Simulation summary

gas-phase reaction AlH2(OMe) → AlH3 + HCHO / r2SCAN-D4//PBE0-D3(BJ) (remark: not checked against measurements) / molar enthalpy of reaction, Δ_rH_m, at 298 K: 231.8 kJ mol⁻¹